{"compound": "dicesium mercury tetrabromide", "space_group": "Pnma, orthorhombic", "method": "r2SCAN+rVV10", "net magnetic moment μ [μ_B/atom]": 0.00}
{"compound": "Li2 O6 Sb1 Ta1", "space_group": "P1̄, triclinic", "method": "DD-r2SCANH with spin-orbit coupling", "calculated energy gap [eV]": 6.43}
{"compound": "sodium tetrafluoroaurate(III)", "space_group": "P4/mbm, tetragonal", "method": "r2SCAN", "density ρ [g/cm³]": 5.87, "cohesive energy Ec [eV atom⁻¹]": 3.23, "experimental value": "NaAuF4 (KBrF4 type, I4/mcm): density = 5.88 g/cm³ (powder, X-ray density)"}
{"compound": "CrB-type YSi", "space_group": "Cmcm", "method": "r2SCAN, from the Fermi surface", "direction-averaged plasma frequency [eV]": 3.83}